Computed values

amorphous indium gallium oxide with an atomic In:Ga ratio of 1:5, O atom (neighbours Ga at 1.79 Å (which has 4 O), Ga at 1.82 Å (4 O); 3.7 Å from the defect) at an O vacancy (charge +2; the missing O was bonded to 4 Ga; nearest metals Ga at 2.2 Å, Ga at 2.2 Å, Ga at 2.5 Å, Ga at 2.7 Å and Ga at 3.5 Å), broadened by 1 eV, energy scale aligned to the experimental peak of ZnO; r2SCAN with a full core hole (remark: not checked against measurements; a learned potential made the glass); O K-edge XANES peak height (absolute cross section, peak 1 of 4) 1.05 Mb; O K-edge XAS peak cross-section (peak 2 of 4) 0.92 Mb; σ$_{abs}$ at the 3rd of 4 O K-edge peaks 0.35 Mb; O K-edge XAS intensity at the top of peak 4 of 4 (as a cross section) 0.37 Mb
amorphous InGaZnO4 (cooled at 270 K/ps), O atom (neighbours Ga at 1.90 Å (which has 4 O), Ga at 1.91 Å (4 O), Zn at 2.11 Å (5 O), In at 2.27 Å (5 O)), defect-free, quenched sample 7, 1 eV broadening, energy scale calibrated to ZnO's measured peak; r2SCAN with a full core hole (remark: not checked against measurements; a learned potential made the glass); O K-edge XANES peak height (absolute cross section, peak 1 of 3) 1.00 Mb; O K-edge XAS peak cross-section (peak 2 of 3) 1.09 Mb; σ$_{abs}$ at the 3rd of 3 O K-edge peaks 0.98 Mb
non-crystalline In–Ga–Zn oxide with [In]:[Ga]:[Zn] = 1:4:1, O atom (neighbours Ga at 1.84 Å (which has 4 O), Ga at 1.87 Å (4 O), Ga at 1.88 Å (4 O); 2.55 Å from the defect) at an O vacancy (charge 0; the missing O was bonded to 3 Ga; nearest metals Ga at 1.4 Å, Ga at 1.7 Å, Ga at 2.4 Å, Ga at 3.5 Å and In at 3.6 Å), broadened by 1 eV, energy scale aligned to the experimental peak of ZnO; LAK with a full core hole on r2SCAN geometries (remark: not checked against measurements; a learned potential made the glass); O K-edge peak absorption cross section (single peak) 1.21 Mb
non-crystalline In–Ga–Zn oxide with [In]:[Ga]:[Zn] = 3:2:1, O atom (neighbours Ga at 1.83 Å (which has 4 O), Ga at 1.88 Å (4 O), Ga at 1.92 Å (5 O); 2.4 Å from the defect) at an O vacancy (charge 0; the missing O was bonded to 2 In and 2 Ga; nearest metals In at 1.9 Å, Ga at 2.2 Å, In at 2.3 Å, Ga at 2.4 Å and In at 2.9 Å), broadened by 1 eV, energy scale aligned to the experimental peak of ZnO; r2SCAN with half a core hole (remark: not checked against measurements; a learned potential made the glass); O K-edge XANES peak height (absolute cross section, peak 1 of 2) 1.34 Mb; O K-edge XAS peak cross-section (peak 2 of 2) 0.69 Mb